Within r²SCAN-D4//ωB97X-D3(BJ), the gas-phase dissociative ionization e⁻ + c-Si6H12 → H11Si6 (SMILES [SiH]1[SiH2][SiH2][SiH2][SiH2][SiH2]1) + H⁺ + 2 e⁻ (parent molecule: cyclohexasilane) (remark: not checked against measurements) is found to have a thermodynamic threshold energy at 0 K of 17.03 eV.
the gas-phase ion-pair formation e⁻ + MoO2(OMe) → MoO2⁻ + OCH3⁺ (rearranged) + e⁻ was studied in CCSD(T)//ωB97X-D3(BJ) (remark: not checked against measurements; some of this molecule's thresholds have a large triples correction), where its thermodynamic threshold energy at 0 K equals 9.63 eV.
Within ωB97M-V//ωB97X-D3(BJ), electron-impact ion-pair formation from gas-phase MoF4 giving MoF3⁺ and F⁻ (remark: not checked against measurements) is found to have a thermodynamic threshold energy at 0 K of 10.69 eV.
Within B2GP-PLYP-D3(BJ)//ωB97X-D3(BJ), dissociative electron capture by gaseous Mo(O)H to give MoH + O⁻ (remark: not checked against measurements) is found to have a thermodynamic threshold energy at 0 K of 4.69 eV.
electron-impact ion-pair formation from gas-phase CoH2F giving CoHF⁺ and H⁻ was studied in CCSD(T)//ωB97X-D3(BJ) (remark: not checked against measurements; some of this molecule's thresholds have a large triples correction; a ground state's spin is unsure; a species has a lower, rearranged form), where its thermodynamic threshold energy at 0 K equals 10.62 eV.
Within PBE0-D3(BJ)//ωB97X-D3(BJ), the gas-phase dissociative electron attachment e⁻ + ZrF4(NMe3) → ZrF3(NMe3)⁻ + F (remark: not checked against measurements) is found to have a thermodynamic threshold energy at 0 K of 6.40 eV.
the gas-phase dissociative electron attachment e⁻ + W(CO)4(NCMe) → W(CO)4⁻ + MeCN (NCMe: acetonitrile) was studied in r²SCAN-D4//ωB97X-D3(BJ) (remark: not checked against measurements), where its thermodynamic threshold energy at 0 K equals -0.45 eV.
Within PBE0-D3(BJ)//ωB97X-D3(BJ), the dissociative (e,2e) reaction of gas-phase SiO2 leading to neutral SiO and the O⁺ ion (remark: not checked against measurements) is found to have a thermodynamic threshold energy at 0 K of 18.12 eV.
Within B2GP-PLYP-D3(BJ)//ωB97X-D3(BJ), the gas-phase dissociative electron attachment e⁻ + Mg(NH2)(NEtMe) → Mg(NEtMe)⁻ + NH2 (remark: not checked against measurements) is found to have a thermodynamic threshold energy at 0 K of 2.53 eV.
gas-phase dissociative attachment (e + C2F3Cl → CF2⁻ + CFCl) (parent molecule: chlorotrifluoroethylene) was studied in B2GP-PLYP-D3(BJ)//ωB97X-D3(BJ) (remark: not checked against measurements), where its thermodynamic threshold energy at 0 K equals 3.37 eV.
the dissociative attachment of a free electron to SnO2 (gas phase, products SnO⁻ and O) was studied in CCSD(T)//ωB97X-D3(BJ) (remark: not checked against measurements), where its thermodynamic threshold energy at 0 K equals 1.82 eV.
the gas-phase dissociative ionization e⁻ + PMe → P⁺ + CH3 + 2 e⁻ was studied in B2GP-PLYP-D3(BJ)//ωB97X-D3(BJ) (remark: not checked against measurements), where its thermodynamic threshold energy at 0 K equals 13.00 eV.